Computed values

TiSi$_{2}$ (titanium silicide) in Fddd | PBEsol on rescaled r2SCAN geometries | bulk density of states at the Fermi energy: 0.380 states/(eV atom)
RhSi in Pnma | PBEsol on rescaled r2SCAN geometries | bulk density of states at the Fermi energy: 0.284 states/(eV atom)
Au in Fm$\bar{3}$m | RPBE on rescaled r2SCAN geometries | bulk density of states at the Fermi energy: 0.295 states/(eV atom)
WSi$_{2}$ (tungsten silicide) in I4/mmm | RPBE on rescaled r2SCAN geometries | bulk density of states at the Fermi energy: 0.0739 states/(eV atom)